First-principles data

| Formula | Symmetry | Functional | Calculated Eg (with SOC) [eV] |
|---|---|---|---|
| Nb3Ir2Pt | P4/mmm, tetragonal | r²SCAN | 0.00 |